DFT results

Calculations on C10H20CuN2O4 in P1 with r2SCAN+rVV10 yield an energy above hull of 96 meV/atom, a cohesive energy of 4.41 eV/atom and a density of 1.72 g/cm³. With r2SCAN+rVV10 shifted to the HSE06 gap, we obtain for C5H7CdCl2N3O3 in P-1 an onset of direct absorption at 1 per μm of 3.25 eV, a calculated onset above band gap of 0.02 eV, an onset of direct absorption at 10 per μm of 3.28 eV, a direct absorption at 589 nm of 0.00 per μm and an efficiency of an ideal solar cell 0.5 μm thick by direct absorption of 2.5 %. Calculations on Li3SrOsN3 in R-3 with r2SCAN yield a nearest neighbours (Os–N) of 1.90 Å, a nearest neighbours (Li–N) of 1.99 Å and a nearest neighbours (Sr–N) of 2.68 Å. With r2SCAN+U shifted to the HSE06 gap, we obtain for CaVSiO5 in C2/c a refractive index at 589 nm (perpendicular to the bc plane) of 1.94, a refractive index at 589 nm (along b) of 1.96 and a refractive index at 589 nm (along c) of 2.32. With r2SCAN+rVV10, we obtain for C25H24AgN8O3P in P1 a mean Bader basin volume (Ag) of 22.6 Å³, a mean Bader basin volume (C) of 11.0 Å³, a mean Bader basin volume (P) of 11.6 Å³, a mean Bader basin volume (O) of 16.1 Å³, a mean Bader basin volume (N) of 13.6 Å³ and a mean Bader basin volume (H) of 6.2 Å³. With r2SCAN, we obtain for Ca2Pt3 in Cmce (remark: metallic, and in good metals electrons carry most of the heat) a bulk over shear modulus of 2.69, a longitudinal sound speed of 3.80 km/s, a transverse sound speed of 1.89 km/s, a mean sound speed of 2.12 km/s, a Debye temperature of 229 K and a minimum lattice thermal conductivity of 0.55 W/(m K). Calculations on Ca6Ir2Au in Immm with r2SCAN yield a net spin moment (with spin-orbit coupling) of 0.19 μB per formula unit. Calculations on SrIn2Se4 in Cccm with HSE06 yield a calculated least direct gap of 2.74 eV and a calculated band gap with spin-orbit coupling of 2.61 eV. Calculations on V12PtAl3 in Pmmm with r2SCAN yield a plasma frequency of 1.99 eV, a rms Fermi velocity of 1.37 ×10⁵ m/s, a resistivity times mean free path of 18.5 ×10⁻¹⁶ Ω m², a lowest plasma frequency of 1.79 eV, a highest plasma frequency of 2.20 eV and a resistivity times mean free path along best axis of 15.2 ×10⁻¹⁶ Ω m². Calculations on NaMg2V3O10 in P-1 with r2SCAN yield an elastic constant (C44) of 33.2 GPa, an elastic constant (C55) of 34.3 GPa, an elastic constant (C66) of 33.0 GPa, an elastic constant (C14) of 3.2 GPa, an elastic constant (C15) of -4.5 GPa and an elastic constant (C16) of -5.7 GPa. Calculations on KMnAs2O7 in P-1 with r2SCAN+U shifted to the HSE06 gap yield a refractive index at long wavelengths of 1.76, an electronic permittivity of 3.11, a refractive index at 589 nm of 1.80, a birefringence at long wavelengths of 0.099, a birefringence at 589 nm of 0.121 and a Abbe number of 26. With r2SCAN, we obtain for Sr2AgZn7 in P-4m2 a permittivity at 633 nm (ε1) of -18 and a permittivity at 633 nm (ε2) of 12. With r2SCAN, we obtain for gallium(III) arsenate in Cmcm an electron density of states mass of 0.33 m_e, an effective density of conduction states at 300 K of 4.7e+18 per cm³, a distance to the next conduction band of 2.69 eV, a hole mass of 2.0 m_e, a hole density of states mass of 3.0 m_e and an effective density of valence states at 300 K of 1.3e+20 per cm³. Calculations on vanadium(IV) oxyfluoride in Cc with r2SCAN+U yield an electron effective mass of 3.70 electron masses. With r2SCAN+rVV10, we obtain for NaGaTeS in I212121 a volume of 26.7 Å³ per atom. With r2SCAN+rVV10, we obtain for La3IrSb in Pnma an electrons per atom (filled shells, Sb 5s) of 1.5, a band centre from the Fermi level (filled shells, Sb 5s) of -9.31 eV, an electrons per atom (filled shells, Sb 5p) of 3.7 and a band centre from the Fermi level (filled shells, Sb 5p) of -2.52 eV. Calculations on aluminium thiophosphate in P-42c with r2SCAN+rVV10 yield an electrons per atom (filled shells, Al 3p) of 1.6, an electrons per atom (filled shells, P 3p) of 2.8, an electrons per atom (filled shells, S 3p) of 4.5 and a band centre from the valence band top (filled shells, S 3p) of -2.49 eV. Calculations on SrCaMgP2 in Cmc21 with r2SCAN+rVV10 yield a bulk modulus of 50 GPa. With r2SCAN, we obtain for FeRh4PdGa2 in P4/mmm a colour CIELAB (L*) of 81, a colour CIELAB (a*) of -1, a colour CIELAB (b*) of 0.00 and a colour CIELAB (C*) of 1. Calculations on La2MgWO6 in P-1 with r2SCAN+U yield a mean Bader basin volume (La) of 17.9 Å³, a mean Bader basin volume (Mg) of 4.4 Å³, a mean Bader basin volume (W) of 10.7 Å³ and a mean Bader basin volume (O) of 12.7 Å³. Calculations on Ag2NiRhO4 in P2/m with r2SCAN+U yield a resistivity times mean free path along worst axis of 42.4 ×10⁻¹⁶ Ω m² and a spin polarisation of current of 100 %. With r2SCAN+rVV10, we obtain for C7H7NO3S in P-1 a mean Bader charge (C) of -0.02 e, a mean Bader charge (H) of 0.11 e, a mean Bader charge (O) of -0.78 e, a mean Bader charge (N) of 0.36 e and a mean Bader charge (S) of 1.36 e. Calculations on Ti3Co2Ir in P4/mmm with r2SCAN yield a mean Bader charge (Ti) of 1.39 e, a mean Bader charge (Co) of -1.24 e and a mean Bader charge (Ir) of -1.69 e. With r2SCAN, we obtain for TlY(SeO4)2 in P-3m1 an energy above hull of 10 meV/atom, a cohesive energy of 4.32 eV/atom, a density of 4.36 g/cm³ and a formation energy with spin-orbit coupling of -1.465 eV/atom.